HISS predicts that near-interface Ga vacancy in a pseudomorphic Al₀.₅Ga₀.₅N/GaN(0001) heterostructure (4.1 Å into the Al0.5Ga0.5N from interface 1, the Ga face, (0001), of GaN against Al0.5Ga0.5N, at a site bonded to 4 N) (remark: one site in one model; the defect moves or rebonds away from this site; the same calculation in HSE06 missed its lab check) has an E(+3/0) − EV, with EV of GaN of 0.96 eV.
TASK gives an N vacancy near the interface of Si₃N₄ on polar GaN surfaces (5.1 Å into the amorphous Si3N4 from interface 1, the Ga face, (0001), of GaN against Si3N4) (remark: one site in one model; the glass itself may hold the carrier; includes a wider rearrangement of the stack; its rebonding leaves an atom further out short of a bond; the same calculation in HSE06 missed its lab check) an E(+3/+1) − EV, with EV of GaN of 0.46 eV.
TASK gives an O interstitial near the Al₂SiO₅/GaN(0001) interface (0.0 Å into the amorphous Al2SiO5 from interface 2, the N face, (000-1), of GaN against Al2SiO5, bonded to 1 Al + 3 Ga at charge +2, bonded to 1 Ga + 2 Si at charge -2) (remark: one site in one model; one charge is only metastable; its depth differs with its charge; the same calculation in HSE06 missed its lab check) an E(+1/0) − EV, with EV of GaN of -0.32 eV.
HISS gives near-interface O vacancy in HfO₂/GaN(0001) (1.9 Å into the amorphous HfO2 from interface 2, the N face, (000-1), of GaN against HfO2, at a site bonded to 2 Hf) (remark: one site in one model; one charge is only metastable; the glass itself may hold the carrier; the same calculation in HSE06 missed its lab check) an E(-1/-2) − EV, with EV of GaN of 4.29 eV.
TASK predicts that a near-interface Ga vacancy, Al₂O₃ on (0001) GaN (3.4 Å into the GaN from interface 1, the Ga face, (0001), of GaN against Al2O3) (remark: one site in one model; a metastable level in HSE06; the defect moves or rebonds away from this site; includes a wider rearrangement of the stack; the same calculation in HSE06 missed its lab check) has an E(+2/+1) − EV, with EV of GaN of 2.51 eV and an E(+1/0) − EV, with EV of GaN of 0.49 eV.
r2SCAN predicts that N at the O site near the SiO₂-on-GaN polar-face interfaces (6.0 Å into the amorphous SiO2 from interface 2, the N face, (000-1), of GaN against SiO2, at a site bonded to 2 Si) (remark: one site in one model; the same calculation in HSE06 missed its lab check) has an E(0/-1) − EV, with EV of GaN of 2.27 eV.
TASK predicts that an N vacancy near the pseudomorphic Al₀.₂₅Ga₀.₇₅N/GaN(0001) interface (1.6 Å into the Al0.25Ga0.75N from interface 2, the N face, (000-1), of GaN against Al0.25Ga0.75N) (remark: one site in one model; the same calculation in HSE06 missed its lab check) has an E(+1/0) − EV, with EV of GaN of 2.72 eV and an E(0/-1) − EV, with EV of GaN of 2.88 eV.